[WC] Ba₂ZrSnO₆ (No. 225), fixed Ba₂TiSnO₆ cell: conduction-band effective mass = 0.45 m_e